First-principles data

- Sr2GdO4 in Pbam: DFT-PBEsol (remark: doubtful: differences from other cells or methods may come from unequal k-meshes, smearings or other settings) spin polarisation of the electronic states near the Fermi level 93.73 %
- Ti3Al3Si2C4 in P-3m1, neutral aluminum on the titanium site (6-fold site), 48 atoms per supercell: revTPSS (remark: doubtful: the cells may differ in a second way, such as a distortion that only some of them made, so their differences needn't come from the stated change) near-Fermi-level density of states (DOS, window half-width ≈ 0.4 eV) 0.258 states/eV per atom
- NaTl2CrCl6 in P-3m1, (11-20) slab, 10.3 Å thick film: HISS ionization potential 8.25 eV
- ordered Hf0.2Ti0.8C in R-3m, tungsten-for-hafnium substitution, 1 out of 4: DFT-PBEsol near-Fermi-level density of states (DOS, window half-width ≈ 0.4 eV) 0.189 states/eV per atom
- MgCd4S2Te3 in R3m, (11-20) slab, 4.4 Å thick film: DFT-r2SCAN ionization potential 5.95 eV
- Ca2Ta2O7 in Fd-3m, As substituting for O (next to 4 Ca), 1 in 28: r²SCAN-L total spin magnetic moment of the cell 1 μ_B, maximum spin magnetic moment on a single atom 0.359 μ_B
- Zr2Pt3Se10 in C2/m, 2D form, 1-layer-thick film: HSE06+D3(BJ) calculated bandgap 1.34 eV
- Ca4Se3 in R-3m, (10-11) surface, 10.6 Å film: SG4 (remark: doubtful: the cells may differ in a second way, such as a distortion that only some of them made, so their differences needn't come from the stated change) near-Fermi-level density of states (DOS, window half-width ≈ 0.2 eV) 0.352 states/eV per atom
- MnAgIn2S4 in I-42m: PBEsol+DMFT largest lasting magnetic moment of any d shell in the paramagnetic regime 4.087 μ_B, largest unscreened (instantaneous) d-shell local moment 4.158 μ_B
- CuGe2As3 in Cc, (010) surface, 5.9 Å film: vdW-DF2 work function φ 5.13 eV
- Au in Fm-3m, (0001) surface, 9.8 Å film: DFT-HSE06 near-Fermi-level density of states (DOS, window half-width ≈ 0.2 eV) 0.245 states/eV per atom
- TaNb2N3 in P-3m1, P substituting for N (site 4 of 4), 1 in 24: DFT-r2SCAN near-Fermi-level density of states (DOS, window half-width ≈ 0.4 eV) 0.201 states/eV per atom
- Ag8Cu in C2/m: EAM (force field) (remark: without LO-TO splitting) highest Γ-point phonon frequency 181 cm-1
- Ta5Ru6Ni in Immm, (001) slab, 6.4 Å thick film: DFT-r2SCAN (remark: doubtful) near-Fermi-level density of states (DOS, window half-width ≈ 0.2 eV) 0.873 states/eV per atom
- La3Au3Al5Ga in Cm: PET-OMat-S (machine-learned potential) volume 22.6 Å³ per atom
- Y2IrNi in Amm2, (010) slab, 7.7 Å thick film: DFT-HSE06 calculated bandgap 0.00 eV
- CrIr2Rh in I-4m2, neutral rhodium vacancy defect, 32 atoms per supercell, pure elements as reference: DFT (LDA) formation energy 2.93 eV
- α-lithium iridate: DFT-PBEsol lowest zone-center optical phonon frequency (negative if imaginary) 78.35 cm-1
- Co5GeSi4 in P4/m, (110) surface, 13.6 Å film: BEEF-vdW (remark: doubtful: it includes the strain energy of another functional's geometry) surface energy per unit area 1.18 J/m^2
- Sc3FeIn3Ge2 in P31m, neutral indium on the scandium site, 27 atoms per supercell, pure elements as reference: PET-OMAD-S (machine-learned potential) formation energy 2.26 eV
- CaPdSn in P31m, Ag substituting for Pd (next to 6 Ca and 3 Sn), 1 in 9: DFT-r2SCAN length of lattice vector a 7.448 Å, lattice constant c 4.221 Å, average distance from the dopant site to its 9 nearest neighbors 3.054 Å, volume change per atom 0.922 %
- MgCo6Zn6 in Immm, neutral cobalt vacancy defect (site 1 of 2), 26 atoms per supercell, pure elements as reference: DFT-r2SCAN formation energy 1.54 eV
- Mg3V2O8 (magnesium orthovanadate) in R-3m, (0001) slab, 4.6 Å thick film: DFT-PBEsol electron affinity 3.58 eV
- Sc2Pt2In in P4/mbm: DFT-PBEsol G_VRH 44.33 GPa, isotropic Young's modulus in the Voigt–Reuss–Hill (VRH) scheme 119.2 GPa, C11 184.8 GPa, C12 111.2 GPa, C13 102.9 GPa, C33 154.8 GPa
- MgLu2Ge2 in P4/mbm, (100) surface, 14.1 Å film: PET-OMAD-S (machine-learned potential) surface energy per unit area 1.33 J/m^2
- BaZnTiSe4 in P4/nbm, (100) surface, 16.3 Å film: vdW-DF-cx electron affinity 4.19 eV
- Sc3Ni2Ga in P4/mmm: DFT-PBEsol formation energy per atom -0.56 eV/atom
- Sc2Te3 (scandium sesquitelluride) in R-3c, (0001) slab, 9.9 Å thick film: DFT-r2SCAN electron affinity 4.71 eV
- Ru2Rh3Co5 in P3m1, iron-for-cobalt substitution (site 5 of 5), 5% Fe doping: OFR2 near-Fermi-level density of states (DOS, window half-width ≈ 0.4 eV) 1.148 states/eV per atom, spin polarisation of the electronic states near the Fermi level -14.88 %, total spin magnetic moment of the cell 38.65 μ_B, maximum spin magnetic moment on a single atom 2.763 μ_B
- Cs2V5O13 in I4mm, neutral oxygen vacancy defect (site 3 of 4), 40 atoms per supercell: DFT-r2SCAN average outward breathing displacement of the defect's nearest neighbours 0.291 Å, maximum change in position of a host atom 0.358 Å
- BeZn4S5 in R3m: DFT-HSE06 calculated bandgap 3.63 eV
- ordered Hg0.5Zn0.5S in Pmn2_1: Stillinger-Weber (force field) volume 22.3 Å³ per atom